First-principles data

1. ThIrSb3 (Pbcm), gap: HSE06: r2SCAN, with independent particles thickness for an optical density of 3 at 193 nm 43 nm, film's refractive index n at 193 nm 1.57, film's extinction coefficient k at 193 nm 2.49
2. Ag4Li2Te3 (#164), gap: HSE06: r2SCAN+D4 with the gap of HSE06, with independent particles thickness for an optical density of 3 at 193 nm 50 nm, film's refractive index n at 193 nm 1.37, film's extinction coefficient k at 193 nm 2.17
3. Nb5SiBi2 (#140), gap: HSE06: r2SCAN, with independent particles thickness for an optical density of 3 at 193 nm 39 nm, film's refractive index n at 193 nm 2.06, film's extinction coefficient k at 193 nm 2.66
4. Hf3CN (#70), gap: HSE06: r2SCAN, with independent particles thickness for an optical density of 3 at 193 nm 70 nm, film's refractive index n at 193 nm 2.26, film's extinction coefficient k at 193 nm 1.49